First-principles data

fluorinated m-HfO2(-111) slab with 18.3 F atoms per nm² of surface, O atom (bonded to H and O) of intact adsorbed H2O2, areal coverage of 0.76 per square nanometer / PBEsol ΔSCF on r2SCAN+rVV10 geometries (remark: its lab check passed, but had no case like this; the surface is metastable, as it has a lower form; a bond of the surface opens; less sure, as electrons probably drifted into a level that the hole pulls down) / BE(O 1s) relative to E_vac of the surface prior to adsorption (single-line experimental calibration): 541.37 eV / O 1s BE shift from the substrate signal: 3.54 eV
monoclinic HfO2(001) sandwiched between Ti3AlC(001) electrodes, O atom (bonded to 3 Hf at 2.01 to 2.22 Å; 2.5 Å from the defect's centre; 4.9 Å into the monoclinic HfO2(001) from the electrode's outer plane) at F on O's site (2.7 Å into the monoclinic HfO2(001) from the electrode's outer plane) in a stack / r2SCAN ΔSCF (remark: atoms' shifts narrowly missed their lab check; one small model of the interface; atoms move off their sites; the stack's own moments are left out; the oxide's binding energies are probably too high) / O 1s XPS peak position in binding energy (E_F = 0, calibrated to one measured peak): 531.34 eV
bare, distorted (100) surface of cubic TaN, O atom (bonded to C and Ti, and to Ta of the surface; one of 4 alike) of intact adsorbed Ti(OiPr)4, areal coverage of 0.65 per square nanometer / RPBE ΔSCF on r2SCAN+rVV10 geometries (remark: its lab check passed, but had no case like this; the thin slab distorts; the surface is metastable, as it has a lower form; the slab is probably too thin, so it may be 0.4 eV off; the hole is probably overscreened in this small cell) / O 1s core-level binding energy (CLBE, Fermi-level reference, aligned to one measured peak): 532.09 eV
clean wurtzite ZnO(10-10), O atom (in ClMoO2; bonded to Mo, and to Zn of the surface) of reacted MoO2Cl2 (split into ClMoO2 (on O and Zn) and Cl (on Zn)), areal coverage of 0.75 per square nanometer / PBEsol ΔSCF on r2SCAN+rVV10 geometries (remark: its lab check passed, but had no case like this; other products may be lower) / BE(O 1s) relative to E_vac of the surface prior to adsorption (single-line experimental calibration): 535.64 eV / O 1s BE shift from the substrate signal: 0.03 eV
(101)-oriented α-cristobalite SiO2 with a single-silanol surface concentration of 4.9 × 10¹⁴ cm⁻², surface O atom (bonded to Si, and to Co of the adsorbate; 0.3 Å below the adsorbate-free surface's top heavy atom) beside the adsorbed product of the step O-Co(C5H5)* + H2O2 → O-Co(OOH)* + CpH (earlier: CoCp2 binds at O-H and loses Cp as CpH), areal coverage of 0.61 per square nanometer / HSE06 ΔSCF on r2SCAN+rVV10 geometries (remark: its lab check passed, but had no case like this; the product may have lower forms) / BE(O 1s) relative to E_vac of the surface prior to adsorption (single-line experimental calibration): 536.20 eV / O 1s BE shift from the substrate signal: -1.75 eV
(0001)-oriented α-Al2O3 with its surface hydroxylated to 15.3 bridging OH per nm², surface O atom (bonded to 2 Al, and to Al of the adsorbate; accepting an H bond from O; 0.1 Å below the adsorbate-free surface's top heavy atom) beside the adsorbed product of the step O-AlMe(OiPr)* + O3 → O-Al(OiPr)(OOOMe)* (earlier: AlMe2(OiPr) monomer binds at O-H and loses Me as CH4), areal coverage of 0.73 per square nanometer / r2SCAN ΔSCF on r2SCAN+rVV10 geometries (remark: its lab check passed, but had no case like this; the product may have lower forms) / BE(O 1s) relative to E_vac of the surface prior to adsorption (single-line experimental calibration): 533.88 eV / O 1s BE shift from the substrate signal: -0.36 eV / ΔBE_initial(O 1s) vs. substrate peak: -0.72 eV / final-state contribution to the O 1s core-level shift relative to the substrate peak: 0.36 eV
bare Al(111) slab, O atom (in C6O5W; bonded to C; one of 5 alike) of reacted W(CO)6 (split into C6O5W (on Al) and O (on Al)), areal coverage of 0.91 per square nanometer / RPBE ΔSCF on r2SCAN+rVV10 geometries (remark: its lab check passed, but had no case like this; other products may be lower) / O 1s core-level binding energy (CLBE, Fermi-level reference, aligned to one measured peak): 532.65 eV
silicon (100) surface (2×1) whose dimers each carry one hydrogen atom and one NH2 group, with all the groups on the same side of the row, O atom (in C5H2F6O2; bonded to H and C; accepting an H bond from N, donating an H bond to O) of reacted hexafluoroacetylacetone (enol) (inserted into a surface Si-Si bond), areal coverage of 0.85 per square nanometer / HSE06 ΔSCF on r2SCAN+rVV10 geometries (remark: its lab check passed, but had no case like this; other products may be lower) / BE(O 1s) relative to E_vac of the surface prior to adsorption (single-line experimental calibration): 537.89 eV
bare Mo(110) slab, O atom (bonded to C and Ti, and to 2 Mo of the surface) of intact adsorbed Ti(OiPr)4, areal coverage of 0.65 per square nanometer / r2SCAN ΔSCF on r2SCAN+rVV10 geometries (remark: its lab check passed, but had no case like this) / O 1s core-level binding energy (CLBE, Fermi-level reference, aligned to one measured peak): 532.03 eV
bare Cu(100) slab, O atom (bonded to C, and to Cu of the surface) of intact adsorbed HCOOH, areal coverage of 0.99 per square nanometer / RPBE ΔSCF on r2SCAN+rVV10 geometries / O 1s core-level binding energy (CLBE, Fermi-level reference, aligned to one measured peak): 532.27 eV
amorphous InGaZnO4 with 6.9 OH per nm², surface O atom (bonded to H and Ga, and to Ti of the adsorbate; 1.2 Å below the adsorbate-free surface's top heavy atom) beside the adsorbed product of the step O-TiCl3* + H2O → O-TiCl2(OH)* + HCl (earlier: TiCl4 binds at O-H and loses Cl as HCl), coverage 0.86 per nm² / HSE06 ΔSCF on r2SCAN+rVV10 geometries (remark: its lab check passed, but had no case like this; one small patch, and a learned potential made the glass; the surface is metastable, as it has a lower form; the product may have lower forms) / BE(O 1s) relative to E_vac of the surface prior to adsorption (single-line experimental calibration): 536.67 eV / O 1s BE shift from the substrate signal: 2.14 eV
hydroxylated cubic bixbyite In2O3(111) (3.4 bridging OH/nm²), surface O atom (bonded to In, and to Si of the adsorbate; 0.6 Å above the adsorbate-free surface's top heavy atom) beside the adsorbed product of the step O-H* + SiH2(NEt2)2 → O-SiH2(NEt2)* + HNEt2, areal coverage of 0.56 per square nanometer / PBEsol ΔSCF on r2SCAN+rVV10 geometries (remark: its lab check passed, but had no case like this; the product may have lower forms) / BE(O 1s) relative to E_vac of the surface prior to adsorption (single-line experimental calibration): 534.68 eV / O 1s BE shift from the substrate signal: 0.62 eV
bare Pt(111) slab, O atom (bonded to Ru) of intact adsorbed RuO4, areal coverage of 0.94 per square nanometer / PBEsol ΔSCF on r2SCAN+rVV10 geometries (remark: its lab check passed, but had no case like this; a charge-transfer final state, so the main line may lie higher) / O 1s core-level binding energy (CLBE, Fermi-level reference, aligned to one measured peak): 529.38 eV
(0001) surface of 4H-SiC with every top-layer Si atom terminated by a single OH, surface O atom (bonded to H and Si, and to Al of the adsorbate; donating an H bond to O; 0.1 Å above the adsorbate-free surface's top heavy atom) beside intact adsorbed AlMe2(OiPr), areal coverage of 1.02 per square nanometer / r2SCAN ΔSCF on r2SCAN+rVV10 geometries (remark: its lab check passed, but had no case like this; an idealized termination) / BE(O 1s) relative to E_vac of the surface prior to adsorption (single-line experimental calibration): 537.60 eV
bare C54-TiSi2(001), O atom (bonded to Si and Ti of the surface) of reacted SOCl2 (split into S (on Si and Ti), O (on Si and Ti) and 2 × Cl (on Ti)), coverage 0.64 per nm² / RPBE ΔSCF on r2SCAN+rVV10 geometries (remark: its lab check passed, but had no case like this; the thin slab distorts; the surface is metastable, as it has a lower form; other products may be lower) / O 1s core-level binding energy (CLBE, Fermi-level reference, aligned to one measured peak): 529.77 eV
bare β-Ga2O3(010), surface O atom (bonded to 4 Ga; 1.6 Å below the adsorbate-free surface's top heavy atom) beside intact adsorbed MoF6, coverage 0.73 per nm² / HSE06 ΔSCF on r2SCAN+rVV10 geometries (remark: its lab check passed, but had no case like this; the surface is metastable, as it has a lower form; partly dissociated, with a bond stretched by over 18%; at best metastable, as a reacted form is lower; a bond of the surface opens) / BE(O 1s) relative to E_vac of the surface prior to adsorption (single-line experimental calibration): 536.73 eV / O 1s BE shift from the substrate signal: 0.44 eV
ZrO2(-111) (monoclinic, hydroxylated, bridging OH at 4.5 nm⁻²), surface O atom (bonded to Zr, and to Ta of the adsorbate; 0.3 Å above the adsorbate-free surface's top heavy atom) beside the adsorbed product of the step O-H* + TaCl5 → O-TaCl4* + HCl, areal coverage of 0.75 per square nanometer / PBEsol ΔSCF on r2SCAN+rVV10 geometries (remark: its lab check passed, but had no case like this; the product may have lower forms) / BE(O 1s) relative to E_vac of the surface prior to adsorption (single-line experimental calibration): 535.28 eV / O 1s BE shift from the substrate signal: 0.45 eV
amorphous HfO2 between TiN(111) electrodes with 5.2 more O per nm², O atom (bonded to 2 Hf at 2.06 to 2.33 Å and 3 Ti at 2.22 to 2.36 Å; 1.4 Å outside the electrode's outer plane) in a stack / r2SCAN ΔSCF (remark: atoms' shifts narrowly missed their lab check; one small model of the interface; the stack has a lower, rebuilt form; the oxide's binding energies are probably too high) / O 1s XPS peak position in binding energy (E_F = 0, calibrated to one measured peak): 531.99 eV
clean β-Si3N4(0001) surface, O atom (in C3H7O; bonded to C, and to Si of the surface) of reacted AlMe2(OiPr) (split into Al (on N), 2 × CH3 (on Si) and C3H7O (on Si)), areal coverage of 0.67 per square nanometer / HSE06 ΔSCF on r2SCAN+rVV10 geometries (remark: its lab check passed, but had no case like this; the surface is metastable, as it has a lower form; other products may be lower) / BE(O 1s) relative to E_vac of the surface prior to adsorption (single-line experimental calibration): 537.38 eV
hydroxylated h-La2O3(0001) with 10.0 OH nm⁻², surface O atom (bonded to H and 2 La; accepting an H bond from O, donating an H bond to Cl; level with the adsorbate-free surface's top heavy atom) beside reacted SiHCl3 (split into Cl2HSi (on O) and Cl (on La)), areal coverage of 0.83 per square nanometer / PBEsol ΔSCF on r2SCAN+rVV10 geometries (remark: its lab check passed, but had no case like this; one of several forms of this termination; the surface is metastable, as it has a lower form; other products may be lower; a little less sure, as it converged slowly) / BE(O 1s) relative to E_vac of the surface prior to adsorption (single-line experimental calibration): 534.58 eV
hydroxylated anatase TiO2(001) slab with 4.7 terminally bound OH per nm² of surface, surface O atom (bonded to H and 2 Ti; 1.3 Å below the adsorbate-free surface's top heavy atom) beside intact adsorbed SiHCl3, areal coverage of 0.78 per square nanometer / PBEsol ΔSCF on r2SCAN+rVV10 geometries (remark: its lab check passed, but had no case like this; the real surface's full reconstruction is left out) / BE(O 1s) relative to E_vac of the surface prior to adsorption (single-line experimental calibration): 536.91 eV / O 1s BE shift from the substrate signal: 1.23 eV
bare GaN(10-10), O atom (bonded to 2 O) of intact adsorbed O3, coverage 1.01 per nm² / HSE06 ΔSCF on r2SCAN+rVV10 geometries (remark: its lab check passed, but had no case like this; at best metastable, as a reacted form is lower; less sure, as electrons probably drifted into a level that the hole pulls down) / BE(O 1s) relative to E_vac of the surface prior to adsorption (single-line experimental calibration): 538.46 eV
bare RuAl(110), O atom (bonded to C; O-C 1.18 Å; one of 2 alike) of intact adsorbed dicobalt hexacarbonyl tert-butylacetylene, coverage 1.00 per nm² / RPBE ΔSCF on r2SCAN+rVV10 geometries (remark: its lab check passed, but had no case like this; partly dissociated, with a bond stretched by over 18%; at best metastable, as a reacted form is lower) / O 1s core-level binding energy (CLBE, Fermi-level reference, aligned to one measured peak): 530.76 eV
Si0.5Ge0.5(100)-(2×1), with one Cl on each dimer atom, O atom (bonded to 2 Si of the surface) of adsorbed atomic O, coverage 0.82 per nm² / HSE06 ΔSCF on r2SCAN+rVV10 geometries (remark: one random arrangement of the alloy; a bond of the surface opens) / BE(O 1s) relative to E_vac of the surface prior to adsorption (single-line experimental calibration): 537.12 eV